Within r2SCAN, an O atom (bonded to 3 In and 1 Zn; 3.33 Å from the defect) at an O vacancy (charge 0; the missing O was bonded to 3 In and 1 Zn; nearest metals Zn at 1.6 Å, In at 1.9 Å, In at 2.5 Å, In at 2.9 Å and In at 3.1 Å) in amorphous indium gallium zinc oxide with an atomic ratio of In:Ga:Zn = 3:1:2 (remark: not checked against measurements; a learned potential made the glass; it may ionize in a larger cell; with the core hole its sign may differ) is found to have an initial-state O 1s binding energy relative to the average for oxygen in the defect-free film of 0.07 eV and an initial-state contribution to the O 1s binding energy shift, referenced to the same atom with no defect present of 0.33 eV.
Within r2SCAN, an O atom (bonded to 2 In and 1 Zn; 3.30 Å from the defect) at an O vacancy (charge 0; the missing O was bonded to 3 In and 1 Zn; nearest metals In at 1.5 Å, In at 2.0 Å, Zn at 2.8 Å, In at 2.8 Å and In at 3.3 Å) in a-InGaZnO₄ at a low density of 5.24 g/cm³ (remark: not checked against measurements; a learned potential made the glass; with the core hole its sign may differ) is found to have an initial-state O 1s binding energy relative to the average for oxygen in the defect-free film of -0.40 eV and an initial-state contribution to the O 1s binding energy shift, referenced to the same atom with no defect present of -0.18 eV.
Within r2SCAN, an O atom (bonded to 1 In, 1 Ga and 2 Zn; 2.47 Å from the defect) at an O vacancy holding two H (charge 0; as two H on metals; the missing O was bonded to 3 In and 1 Zn; nearest metals Zn at 2.1 Å, In at 2.2 Å, In at 2.3 Å, In at 2.5 Å and Zn at 3.1 Å) in amorphous indium gallium zinc oxide with an atomic ratio of In:Ga:Zn = 4:2:3 (remark: not checked against measurements; a learned potential made the glass; with the core hole its sign may differ) is found to have an initial-state O 1s binding energy relative to the average for oxygen in the defect-free film of 0.77 eV and an initial-state contribution to the O 1s binding energy shift, referenced to the same atom with no defect present of -0.12 eV.
Within r2SCAN, an O atom (neighbours Ga at 1.88 Å (which has 5 O), Ga at 2.04 Å (5 O), In at 2.15 Å (6 O); 2.49 Å from the defect) at an O vacancy (charge 0; the missing O was bonded to 1 In and 2 Ga; nearest metals Ga at 2.0 Å, In at 2.1 Å, Ga at 2.3 Å, In at 2.4 Å and In at 3.2 Å) in amorphous In-Ga oxide (In:Ga = 2:1) (remark: not checked against measurements; a learned potential made the glass; with the core hole its sign may differ) is found to have an initial-state O 1s binding energy relative to the average for oxygen in the defect-free film of 0.32 eV and an initial-state contribution to the O 1s binding energy shift, referenced to the same atom with no defect present of 0.45 eV.
An O atom (bonded to 3 In and 1 Zn; 3.10 Å from the defect) at an O vacancy holding one H (charge -1; as H on metal; the missing O was bonded to 3 In; nearest metals Ga at 1.6 Å, In at 2.1 Å, In at 2.1 Å, In at 2.2 Å and In at 3.9 Å) in amorphous indium gallium zinc oxide with an atomic ratio of In:Ga:Zn = 10:1:1 was studied in r2SCAN (remark: not checked against measurements; a learned potential made the glass; it may ionize in a larger cell; metals trap two of the electrons, and in HSE06 such forms are almost never as stable as charge +1; without the cell's charged background, about 0.2 eV higher per unit of positive charge; with the core hole its sign may differ), where its initial-state O 1s binding energy relative to the average for oxygen in the defect-free film equals -0.22 eV and its initial-state contribution to the O 1s binding energy shift, referenced to the same atom with no defect present equals -0.01 eV.
An O atom (bonded to 4 In; 2.66 Å from the defect) at an O vacancy holding two H (charge +2; as one H on metal and a hydroxyl; the missing O was bonded to 4 In; nearest metals In at 1.9 Å, In at 2.2 Å, In at 2.3 Å, In at 2.5 Å and In at 3.7 Å) in amorphous In2O3 was studied in r2SCAN (remark: not checked against measurements; a learned potential made the glass; without the cell's charged background, about 0.2 eV higher per unit of positive charge; with the core hole its sign may differ), where its initial-state O 1s binding energy relative to the average for oxygen in the defect-free film equals 0.69 eV and its initial-state contribution to the O 1s binding energy shift, referenced to the same atom with no defect present equals 0.39 eV.
Within r2SCAN, an O atom (bonded to 1 In and 3 Zn; 3.59 Å from the defect) at interstitial H (charge -1; as a hydroxyl; nearest metals Ga at 2.4 Å, Ga at 2.5 Å, In at 2.6 Å, Zn at 3.0 Å and In at 3.1 Å) in amorphous In-Ga-Zn oxide (In:Ga:Zn = 5:1:3) (remark: not checked against measurements; a learned potential made the glass; it may ionize in a larger cell; metals trap two of the electrons, and in HSE06 such forms are almost never as stable as charge +1; includes a lasting rearrangement of the glass; without the cell's charged background, about 0.2 eV higher per unit of positive charge; with the core hole its sign may differ) is found to have an initial-state O 1s binding energy relative to the average for oxygen in the defect-free film of 0.54 eV and an initial-state contribution to the O 1s binding energy shift, referenced to the same atom with no defect present of 0.01 eV.
An O atom (bonded to 2 In and 2 Ga; 3.42 Å from the defect) at an O vacancy (charge +2; the missing O was bonded to 1 In and 2 Ga; nearest metals In at 2.2 Å, Ga at 2.7 Å, Ga at 2.8 Å, In at 3.3 Å and Ga at 3.5 Å) in amorphous indium gallium zinc oxide with an atomic ratio of In:Ga:Zn = 1:4:1 was studied in r2SCAN (remark: not checked against measurements; a learned potential made the glass; without the cell's charged background, about 0.2 eV higher per unit of positive charge; with the core hole its sign may differ), where its initial-state O 1s binding energy relative to the average for oxygen in the defect-free film equals 0.55 eV and its initial-state contribution to the O 1s binding energy shift, referenced to the same atom with no defect present equals 0.20 eV.
Within r2SCAN, an O atom (bonded to 1 In, 1 Ga and 1 Zn; to 1 In, 1 Ga and 2 Zn without the defect; 3.99 Å from the defect) at interstitial H (charge +1; as a hydroxyl; nearest metals In at 2.4 Å, In at 2.6 Å, Ga at 2.7 Å, In at 3.1 Å and In at 3.3 Å) in amorphous indium gallium zinc oxide with an atomic ratio of In:Ga:Zn = 2:2:1 (remark: not checked against measurements; a learned potential made the glass; includes a lasting rearrangement of the glass; without the cell's charged background, about 0.2 eV higher per unit of positive charge; with the core hole its sign may differ) is found to have an initial-state O 1s binding energy relative to the average for oxygen in the defect-free film of -0.12 eV and an initial-state contribution to the O 1s binding energy shift, referenced to the same atom with no defect present of 0.22 eV.
An O atom (bonded to 2 In and 2 Zn; 3.01 Å from the defect) at an O vacancy holding two H (charge 0; as two H on metals; the missing O was bonded to 4 In and 1 Zn; nearest metals Zn at 1.7 Å, In at 2.4 Å, In at 2.6 Å, In at 2.7 Å and In at 2.7 Å) in amorphous In-Zn oxide (In:Zn = 5:1) was studied in r2SCAN (remark: not checked against measurements; a learned potential made the glass; with the core hole its sign may differ), where its initial-state O 1s binding energy relative to the average for oxygen in the defect-free film equals -0.12 eV and its initial-state contribution to the O 1s binding energy shift, referenced to the same atom with no defect present equals -0.05 eV.
Within r2SCAN, an O atom (bonded to 4 In; 2.67 Å from the defect) at an O vacancy holding two H (charge 0; as two H on metals; the missing O was bonded to 3 In and 1 Ga; nearest metals In at 2.2 Å, In at 2.2 Å, In at 2.2 Å, Ga at 2.3 Å and In at 3.1 Å) in amorphous indium gallium zinc oxide with an atomic ratio of In:Ga:Zn = 4:1:1 (remark: not checked against measurements; a learned potential made the glass; with the core hole its sign may differ) is found to have an initial-state O 1s binding energy relative to the average for oxygen in the defect-free film of 0.30 eV and an initial-state contribution to the O 1s binding energy shift, referenced to the same atom with no defect present of 0.18 eV.
Within r2SCAN, an O atom (bonded to 2 In and 1 Ga; 3.41 Å from the defect) at interstitial H (charge +1; as a hydroxyl; nearest metals Zn at 2.3 Å, In at 2.6 Å, In at 2.7 Å, In at 2.9 Å and In at 2.9 Å) in amorphous indium gallium zinc oxide with an atomic ratio of In:Ga:Zn = 2:1:1 (remark: not checked against measurements; a learned potential made the glass; without the cell's charged background, about 0.2 eV higher per unit of positive charge; with the core hole its sign may differ) is found to have an initial-state O 1s binding energy relative to the average for oxygen in the defect-free film of 0.06 eV and an initial-state contribution to the O 1s binding energy shift, referenced to the same atom with no defect present of 0.24 eV.
Within r2SCAN, an O atom (bonded to 2 In and 2 Zn; to 3 In and 2 Zn without the defect; 2.88 Å from the defect) at an O vacancy (charge 0; the missing O was bonded to 1 In and 3 Zn; nearest metals Zn at 1.7 Å, Zn at 1.9 Å, In at 2.2 Å, Zn at 2.4 Å and Zn at 3.1 Å) in amorphous In-Zn-O with In:Zn = 1:3 (remark: not checked against measurements; a learned potential made the glass; it may ionize in a larger cell; with the core hole its sign may differ) is found to have an initial-state O 1s binding energy relative to the average for oxygen in the defect-free film of 0.39 eV and an initial-state contribution to the O 1s binding energy shift, referenced to the same atom with no defect present of 0.24 eV.
Within r2SCAN, an O atom (bonded to 1 In, 2 Ga and 1 Zn; 3.54 Å from the defect) at an O vacancy (charge 0; the missing O was bonded to 2 In, 1 Ga and 1 Zn; nearest metals In at 1.8 Å, In at 1.9 Å, Ga at 2.2 Å, Zn at 2.5 Å and Ga at 3.6 Å) in amorphous indium gallium zinc oxide with an atomic ratio of In:Ga:Zn = 1:3:2 (remark: not checked against measurements; a learned potential made the glass; with the core hole its sign may differ) is found to have an initial-state O 1s binding energy relative to the average for oxygen in the defect-free film of 0.12 eV and an initial-state contribution to the O 1s binding energy shift, referenced to the same atom with no defect present of -0.09 eV.
Within r2SCAN, an O atom (bonded to 1 In and 2 Zn; 3.38 Å from the defect) at an O vacancy (charge +2; the missing O was bonded to 1 In and 3 Zn; nearest metals Zn at 1.8 Å, Zn at 2.7 Å, In at 3.1 Å, Zn at 3.5 Å and Ga at 3.6 Å) in amorphous indium gallium zinc oxide with an atomic ratio of In:Ga:Zn = 2:1:2 (remark: not checked against measurements; a learned potential made the glass; includes a lasting rearrangement of the glass; without the cell's charged background, about 0.2 eV higher per unit of positive charge; with the core hole its sign may differ) is found to have an initial-state O 1s binding energy relative to the average for oxygen in the defect-free film of -0.77 eV and an initial-state contribution to the O 1s binding energy shift, referenced to the same atom with no defect present of 0.11 eV.
An O atom (bonded to 1 In, 1 Ga and 2 Zn; 3.65 Å from the defect) at interstitial H (charge +1; as a hydroxyl; nearest metals Zn at 2.5 Å, Zn at 2.5 Å, Zn at 2.5 Å, In at 2.6 Å and Zn at 3.1 Å) in amorphous indium gallium zinc oxide with an atomic ratio of In:Ga:Zn = 1:3:6 was studied in r2SCAN (remark: not checked against measurements; a learned potential made the glass; without the cell's charged background, about 0.2 eV higher per unit of positive charge; with the core hole its sign may differ), where its initial-state O 1s binding energy relative to the average for oxygen in the defect-free film equals 0.62 eV and its initial-state contribution to the O 1s binding energy shift, referenced to the same atom with no defect present equals 0.10 eV.
An O atom (bonded to 2 In and 2 Zn; 3.70 Å from the defect) at interstitial H (charge +1; as a hydroxyl; nearest metals Zn at 2.4 Å, In at 2.5 Å, Zn at 2.6 Å, In at 2.7 Å and Zn at 2.7 Å) in amorphous In-Zn-O with In:Zn = 1:1 was studied in r2SCAN (remark: not checked against measurements; a learned potential made the glass; includes a lasting rearrangement of the glass; without the cell's charged background, about 0.2 eV higher per unit of positive charge; with the core hole its sign may differ), where its initial-state O 1s binding energy relative to the average for oxygen in the defect-free film equals 0.19 eV and its initial-state contribution to the O 1s binding energy shift, referenced to the same atom with no defect present equals 0.20 eV.
Within r2SCAN, an O atom (bonded to 4 In; 2.92 Å from the defect) at interstitial H (charge -1; as a hydroxyl; nearest metals Zn at 2.5 Å, Ga at 2.5 Å, Zn at 2.5 Å, In at 2.6 Å and In at 2.8 Å) in amorphous indium gallium zinc oxide with an atomic ratio of In:Ga:Zn = 3:1:1 (remark: not checked against measurements; a learned potential made the glass; it may ionize in a larger cell; metals trap two of the electrons, and in HSE06 such forms are almost never as stable as charge +1; includes a lasting rearrangement of the glass; without the cell's charged background, about 0.2 eV higher per unit of positive charge; with the core hole its sign may differ) is found to have an initial-state O 1s binding energy relative to the average for oxygen in the defect-free film of 0.27 eV and an initial-state contribution to the O 1s binding energy shift, referenced to the same atom with no defect present of 0.42 eV.
Within r2SCAN, an O atom (bonded to 3 Ga; 3.56 Å from the defect) (the higher in shift of 2 such) at an O vacancy holding two H (charge 0; as two H on metals; the missing O was bonded to 3 Ga; nearest metals Ga at 1.8 Å, Ga at 1.8 Å, Ga at 2.5 Å, Ga at 3.1 Å and Ga at 3.5 Å) in Ga₂O₃ in the amorphous state (remark: not checked against measurements; a learned potential made the glass; with the core hole its sign may differ) is found to have an initial-state O 1s binding energy relative to the average for oxygen in the defect-free film of 0.32 eV and an initial-state contribution to the O 1s binding energy shift, referenced to the same atom with no defect present of 0.03 eV.
An O atom (bonded to 3 In and 1 Zn; 2.90 Å from the defect) at interstitial H (charge -1; as H on metal; nearest metals Zn at 1.7 Å, In at 2.0 Å, Zn at 2.7 Å, In at 2.8 Å and In at 3.2 Å) in amorphous In-Zn-O with In:Zn = 2:1 was studied in r2SCAN (remark: not checked against measurements; a learned potential made the glass; usually not the lowest form at this charge; without the cell's charged background, about 0.2 eV higher per unit of positive charge; with the core hole its sign may differ), where its initial-state O 1s binding energy relative to the average for oxygen in the defect-free film equals 0.11 eV and its initial-state contribution to the O 1s binding energy shift, referenced to the same atom with no defect present equals 0.17 eV.
Within r2SCAN, an O atom (bonded to 3 In and 1 Zn; 2.87 Å from the defect) at an O vacancy holding two H (charge +2; as one H on metal and a hydroxyl; the missing O was bonded to 1 In and 2 Zn; nearest metals Zn at 1.9 Å, In at 2.2 Å, Zn at 2.4 Å, In at 3.1 Å and Zn at 3.6 Å) in amorphous In-Ga-Zn oxide (In:Ga:Zn = 2:1:3) (remark: not checked against measurements; a learned potential made the glass; without the cell's charged background, about 0.2 eV higher per unit of positive charge; with the core hole its sign may differ) is found to have an initial-state O 1s binding energy relative to the average for oxygen in the defect-free film of 0.24 eV and an initial-state contribution to the O 1s binding energy shift, referenced to the same atom with no defect present of 0.30 eV.
An O atom (bonded to 3 Ga; 3.97 Å from the defect) at interstitial H (charge -1; as H on metal; nearest metals Zn at 1.5 Å, Ga at 2.1 Å, In at 3.3 Å, Zn at 3.4 Å and Ga at 3.5 Å) in amorphous indium gallium zinc oxide with an atomic ratio of In:Ga:Zn = 1:2:1 was studied in r2SCAN (remark: not checked against measurements; a learned potential made the glass; usually not the lowest form at this charge; includes a lasting rearrangement of the glass; without the cell's charged background, about 0.2 eV higher per unit of positive charge; with the core hole its sign may differ), where its initial-state O 1s binding energy relative to the average for oxygen in the defect-free film equals 0.40 eV and its initial-state contribution to the O 1s binding energy shift, referenced to the same atom with no defect present equals 0.13 eV.
An O atom (bonded to 4 Zn; 3.63 Å from the defect) at interstitial H (charge -1; as H on metal; nearest metals Zn at 1.6 Å, Zn at 1.9 Å, Zn at 2.4 Å, Zn at 2.4 Å and Zn at 2.9 Å) in amorphous In-Zn-O with In:Zn = 1:5 was studied in r2SCAN (remark: not checked against measurements; a learned potential made the glass; usually not the lowest form at this charge; without the cell's charged background, about 0.2 eV higher per unit of positive charge; with the core hole its sign may differ), where its initial-state O 1s binding energy relative to the average for oxygen in the defect-free film equals -0.42 eV and its initial-state contribution to the O 1s binding energy shift, referenced to the same atom with no defect present equals -0.28 eV.